We ran PBEsol at r2SCAN's lattice on the H-S pair (H_{i}–S_{O}) in monoclinic HfO2 (space group P21/c, No. 14) (defect charge +3, O site with CN = 3, C1 point symmetry) and found that its d(H–O) at the defect is 0.998 Å, its d(H···O) from the defect H to the closest acceptor it faces is 1.83 Å and its d(S–O) at the defect is 1.704 Å. When inward diffusion of H at the Si-terminated Mo3Si(110) surface (1.5 H atoms/nm², from its most stable site on the surface to that up to 2.15 Å deep) is calculated with rev-vdW-DF2 (remark: not checked against measurements), the overall ΔE‡ (no ZPE correction) is 0.91 eV, the ZPE correction to the activation energy is 0.03 eV and the prefactor of the rate constant at 300 °C is 6e+12 s⁻¹. When t-phase ZrO2 (space group P42/nmc) with 3.12 cation% C (zero stress, one Zr31CO64 special quasirandom structure (SQS)) is calculated with HSE06 (remark: the same calculation in r2SCAN+rVV10 missed its lab check; the tetragonal cell is distorted, and is tetragonal only on average; the cell is held, and may deform if free), the one third of the trace of the static dielectric tensor at fixed strain is 33.6, the smallest principal component of the clamped static dielectric tensor is 19.8, the ε_2^S (static, ε_1^S ≤ ε_2^S ≤ ε_3^S, principal values) is 37.6 and the greatest principal value of the static relative permittivity tensor at zero strain change is 43.3. We ran rev-vdW-DF2 on the reaction MoO(OH)Cl2* + H* → MoOCl2* + H2O* on Mo(111) (remark: this method missed its lab check; the saddle is only one stage's, and another may be higher; DFT didn't follow the whole path) and found that its activation barrier with respect to the separately adsorbed reactants is 1.86 eV. When the reaction Al-O + H2S → Al-SH + H-O of one molecule with one Al-O bond in Al2O3 (amorphous) (in the product formed at one 1.77 Å bond chosen for its low-lying saddle point, between the attacked Al (bonded to 4 O) and the leaving O (bonded to 3 Al, at 91° and 138° to the bond)) is calculated with r2SCAN+rVV10 (remark: a learned potential made the glass; other bonds change too; the attacked bond doesn't fully break), the Bader charge on Al at the site of attack is 2.49 e, the Bader charge on the leaving O atom is -1.53 e, the QTAIM charge of the molecule's S atom is -1.03 e and the AIM charge on the hydrogen atom being transferred is 0.63 e. We ran r2SCAN+rVV10//rev-vdW-DF2 on CH3C(CH2)N adsorbed on θ-CuAl2(001) with Al termination (remark: the same calculation in rev-vdW-DF2 missed its lab check) and found that its energy of formation from CH4(g), NH3(g) and H2(g) is 1.99 eV. We ran DD-r2SCAN on the vacancy-C pair (V_{Si}–C_{Si}) in zincblende SiGe (ordered compound, not a random alloy, M_tot(q = +1) = 1 μB, M_tot(q = 0) = 0 μB) (remark: the same atoms are lower as another defect; the spin is unsure; may be a broken-symmetry spin state; such values missed their lab check) and found that its vertical emission energy for radiative electron capture at charge state +1 is 0.96 eV, its Franck-Condon photoionization energy for electron release from charge 0 is 1.09 eV and its vertical optical transition energy for hole ionization at q = +1 is 0.14 eV. When the etch step Cl(g) → Cl (on the site's own Si), with the surface's Si-Si (the named bond) parted (the first reaction of Cl• near the Si-Si back bond of (*Si)2SiCl2; once the site has reacted with 1 HCl) on Si(111), with one H on each top Si atom (1.15 nm² cell) is calculated with r2SCAN+rVV10 (remark: its electronic state is in doubt; the etchant has already bound at the start; the saddle may be that of another motion), the silicon-chlorine distance in the transition-state geometry, for the bond that forms is 2.63 Å and the lower bound on the barrier's imaginary frequency along the reaction coordinate at the transition state is 151 1/cm.